Computed values

Formula  Symmetry  System  Method  Remark  Result
SnZr2SrBa2O9  Cmmm  F(O) defect (site 2 of 4), substituted fraction x = 1/18  r2SCAN+rVV10  -  calculated widest gap near the Fermi level 3.159 eV; calculated gap between filled and empty levels 0.000 eV
SnGeS2Se2  Cm  2D sheet, 2L  PBE+D3(BJ)  -  electron affinity 5.56 eV
orthorhombic PbCsBr3(010) surface  -  9.1 Å slab  DFT-PBEsol  -  mean distance to the nearest neighbour 2.962 Å; distance between the film's outermost nuclei 7.091 Å; shortest distance between two atoms 2.767 Å
Ag(001) surface  Fm-3m  8.1 Å slab  DFT-PBEsol  -  density of states within about 0.2 eV of the Fermi level 0.291 states/eV per atom
thiospinel Cr2MnS4  -  V(Mn)^0 defect, pure-element reservoirs, 28-atom supercell  DFT-PBE  not the ground state  formation energy 1.48 eV
TiHfZrPb3O9  Pm  -  DFT-PBEsol  -  mean distance from Ti to its 5 nearest neighbours 1.964 Å; mean distance from Hf to its 5 nearest neighbours 2.052 Å
CuSrSb  P6_3/mmc  Sb(Cu)^0 defect, 24 atoms/cell  DFT-PBEsol  -  density of states within about 0.4 eV of the Fermi level 0.160 states/eV per atom
Hf3WSe8  Pmm2  P(Se) defect (site 4 of 4), substituted fraction x = 1/16  DFT-r2SCAN  -  density of states within about 0.4 eV of the Fermi level 0.361 states/eV per atom
Cu3Co2  R-3m  -  EAM (force field)  -  bulk modulus 135 GPa
InAlSc2N4  Pmm2  -  DFT-PBE  doubtful  hole mass (harmonic mean over directions) 0.579 m_e
Sn2TiZrBa4O12  I4/mmm  -  DFT (LDA)  doubtful: it includes the strain energy of another functional's geometry  energy of mixing from Ba2TiSnO6 and Ba2ZrSnO6 in the P4/mmm structure -2.634 meV/atom
Si2GeN4  P2_1/m  -  DFT-HSE06  -  calculated band gap 5.26 eV
Pd  Fm-3m  neutral C interstitial, 27-atom cell, from the pure elements  DFT-PBEsol  -  formation energy 0.48 eV
ordered Cd0.5Zn0.5O(11-20) surface  R3m  8.4 Å slab  PBE+D3(BJ)  -  ionization potential 5.50 eV
ordered AlAs0.5P0.5  P-4m2  -  DFT-PBEsol  -  density 3.069 g/cm³; mean distance to the nearest neighbour 2.399 Å; mean distance from As to its 4 nearest neighbours 2.441 Å; mean distance from P to its 4 nearest neighbours 2.384 Å
trigonal Bi2Mg3  -  Sb(Mg) defect (6-fold site), substituted fraction x = 1/18  SCAN  doubtful: it includes the strain energy of another functional's geometry  substitution energy 1.32 eV